DFT results

r2SCAN meta-GGA predicts that Si24O48(O2) [I-4m2] has a formation energy of -2.92 eV/atom.